Ru$_{4}$Ir$_{5}$ (I4/mmm); r²SCAN; absorption cross section per unit volume of a small sphere in water from 400 to 700 nm: 6.3 μm²/μm³; absorption cross section per unit volume of a small sphere in water from 700 to 1350 nm: 1.9 μm²/μm³
YFeRh$_{4}$Ga$_{2}$ (P4/mmm); r²SCAN; yttrium electric field gradient (V$_{zz}$): 1.88 ×10²¹ V/m²; asymmetry parameter of the electric field gradient at Y: 0.00; iron electric field gradient (V$_{zz}$): 0.08 ×10²¹ V/m²; asymmetry parameter of the electric field gradient at Fe: 0.00; rhodium electric field gradient (V$_{zz}$): -2.53 ×10²¹ V/m²; asymmetry parameter of the electric field gradient at Rh: 0.69
HgPdBr$_{6}$ (C2/m); r2SCAN+rVV10; hole effective mass at 3° from [101]: 0.77 m0; hole effective mass at 4° from [10$\bar{1}$]: 3.4 m0; hole eff. mass (b direction): 7.0 m0
TiCrIrAl (F-43m); r²SCAN; absolute value of the spin moment μ$_{S}$ at the Ti site (SOC included): 0.24 μB; net spin moment μ$_{S}$ from a spin-orbit calculation: 2.00 μB per formula unit
Ca$_{3}$Pt$_{3}$Cu (Cmcm); r²SCAN; Im ε$_{inter}$ at ħω = 3 eV: 9.2; Im ε$_{inter}$ at ħω = 5 eV: 6.2
CoS6F2 (P-1); r2SCAN+rVV10; heat of formation: -0.6 eV atom⁻¹
CaLa$_{3}$Zn$_{2}$ (Pmc2$_{1}$); r²SCAN; plasma energy: 2.14 eV; square root of the mean-square Fermi velocity: 2.69 ×10⁵ m/s; ρλ: 30.6 ×10⁻¹⁶ Ω m²; lowest plasma frequency ω$_{p}$: 1.88 eV; Drude plasma energy (maximum over directions): 2.53 eV; best-axis ρλ: 22.8 ×10⁻¹⁶ Ω m²
Mn2IrTe6 (P-31m); r2SCAN+rVV10; electron occupation of the 5p subshell per tellurium atom: 4.3; centre of gravity of the occupied Te 5p states with respect to the Fermi energy: -3.17 eV
Co2AuZn3 (Cmmm); r²SCAN; CIE 1976 lightness: 78; CIELAB a*: 0.00; color parameter b*: 0.00; metric chroma C*$_{ab}$: 1
BiMnPtO$_{6}$ (P4$_{2}$nm); r²SCAN; V/N: 12 Å³ per atom
PdAsTe$_{4}$ (P2/m); r2SCAN+rVV10; electron occupation of the 5s subshell per tellurium atom: 1.9; centre of gravity of the occupied Te 5s states with respect to the Fermi energy: -11.20 eV; electron occupation of the 5p subshell per tellurium atom: 4.1; centre of gravity of the occupied Te 5p states with respect to the Fermi energy: -2.86 eV
Ti$_{4}$VO$_{8}$ (P1); r2SCAN+U; average QTAIM atomic volume of Ti: 7.8 Å^3; average QTAIM atomic volume of V: 8.7 Å^3; average QTAIM atomic volume of O: 13.7 Å^3